Within r²SCAN, NaAgS2O3·H2O (Pc) is found to have an electron effective mass m* of 0.48 m0. Within r2SCAN+rVV10, C14H6Dy2K2O18 (P-1) is found to have an electron effective mass m* of 4.50 m0.